Computed values

## NdPd2Pb2 in I4/mmm
mBEEF results
remark: not the ground state
volume: 25 Å³/atom